We ran GGA-PBEsol on AgNdNi₄ [F4̄3m, #216] (remark: doubtful) and found that its electronic density of states near the Fermi level (within about 0.2 eV) is 1.810 states/eV per atom, its spin polarisation near the Fermi level is 69.57 % and its maximum spin magnetic moment on a single atom is 2.963 μB.

When CFe₆Ga₂ [P4/mmm, #123] is calculated with HSE12s, the electronic density of states near the Fermi level (within about 0.2 eV) is 0.316 states/eV per atom, the spin polarisation near the Fermi level is -25.06 % and the maximum spin magnetic moment on a single atom is 3.355 μB.

We ran HSE on AgPdSc [Cmcm, #63] (+1.5% shear strain between [010] and [100]) and found that its electronic density of states near the Fermi level (within about 0.2 eV) is 0.346 states/eV per atom, its E(ε) − E(0) is 0.662 meV/atom and its shear stress is 0.821 GPa.

We ran GGA-PBEsol on YGaSi2 [P4/mmm] and found that its electronic density of states near the Fermi level (within about 0.2 eV) is 0.381 states/eV per atom, its G_Hill is 43.26 GPa, its Hill-averaged Young's modulus is 111.4 GPa, its c11 is 131.8 GPa, its c12 is 62.03 GPa and its c13 is 69.00 GPa.

We ran GGA-PBEsol on YAgAl [P-62m] (on the lattice of YCuAl) and found that its electronic density of states near the Fermi level (within about 0.2 eV) is 0.443 states/eV per atom.

When Br₆Na₂Ru [R3̄, #148] is calculated with r2SCAN+rVV10, the electronic density of states near the Fermi level (within about 0.2 eV) is 0.518 states/eV per atom, the spin polarisation near the Fermi level is -100 % and the maximum spin magnetic moment on a single atom is 1.459 μB.

When Sc4BS3 [Cmmm] is calculated with GGA-PBEsol, the electronic density of states near the Fermi level (within about 0.2 eV) is 0.278 states/eV per atom, the G_Hill is 74.28 GPa, the Hill-averaged Young's modulus is 181.0 GPa, the isotropic Poisson ratio (VRH) is 0.218, the longitudinal sound velocity v_l (polycrystalline) is 7.563 km s⁻¹ and the shear sound speed (polycrystalline) is 4.540 km s⁻¹.

When SbSiTi [P4/nmm, #129] is calculated with HSE, the electronic density of states near the Fermi level (within about 0.2 eV) is 0.367 states/eV per atom.

We ran HSE on Bi₂BrO₄Sm [P4/mmm, #123] and found that its electronic density of states near the Fermi level (within about 0.2 eV) is 0.301 states/eV per atom, its spin polarisation near the Fermi level is 100 % and its maximum spin magnetic moment on a single atom is 4.980 μB.

When GeNiZr [P4/nmm, #129] is calculated with DFT-LDA, the electronic density of states near the Fermi level (within about 0.2 eV) is 0.528 states/eV per atom.

We ran DFT-LDA on ClN₂Sr₂ [C2/c, #15] (-3% biaxial strain in the (001) plane) and found that its electronic density of states near the Fermi level (within about 0.2 eV) is 0.450 states/eV per atom.

When In₄NiPd [P4/mmm, #123] is calculated with r²SCAN, the electronic density of states near the Fermi level (within about 0.2 eV) is 0.433 states/eV per atom.

We ran DFT-LDA on A15 AuV₃ (+2.4% biaxial strain in the (001) plane) (remark: doubtful: the average over energy may be far from the value at the Fermi level itself, and can even change the other way) and found that its electronic density of states near the Fermi level (within about 0.2 eV) is 1.772 states/eV per atom.

We ran DFT-LDA on NiIn2 [Fm-3m] and found that its electronic density of states near the Fermi level (within about 0.2 eV) is 0.418 states/eV per atom and its average v_F is 10.12 10⁵ m/s.

When Ga₃PtTa₂ [R3̄m, #166] (on the lattice of Ta2PtCu3) is calculated with r2SCAN+SOC, the electronic density of states near the Fermi level (within about 0.2 eV) is 0.334 states/eV per atom.

We ran r²SCAN on CuSb₄Sn₂Zn [I4̄, #82] (at 4.5 GPa) and found that its electronic density of states near the Fermi level (within about 0.2 eV) is 0.299 states/eV per atom.